[transition-state theory on HSE06-D3(BJ)//r2SCAN+rVV10 (no better than guessing on published processes)] Si0.5Ge0.5(100)-(2×1), with one H on each dimer atom versus amorphous SiO2 with 4.1 OH per nm², initial uptake of AsH3 with no inhibitor, p_precursor = 10 Pa (remark: r2SCAN+rVV10 missed its lab check on sticking probabilities; first steps on ideal surfaces, not a film's selectivity; one patch of a glass that a learned potential made; the limits are for a further step that takes 1 s or no time; the slab has a lower form; this approach missed its lab check on selectivity): common logarithm of the uptake rate on H-terminated SiGe normalized to that on SiO2 (lower limit, 400 °C) = 1.7, common logarithm of the uptake rate on H-terminated SiGe normalized to that on SiO2 (lower limit, 500 °C) = 1.3, common logarithm of the uptake rate on H-terminated SiGe normalized to that on SiO2 (lower limit, 600 °C) = 0.9, upper bound on log₁₀[r_uptake(H-terminated SiGe)/r_uptake(SiO2)] at T = 400 °C = 6.3, upper bound on log₁₀[r_uptake(H-terminated SiGe)/r_uptake(SiO2)] at T = 500 °C = 5.2, upper bound on log₁₀[r_uptake(H-terminated SiGe)/r_uptake(SiO2)] at T = 600 °C = 4.4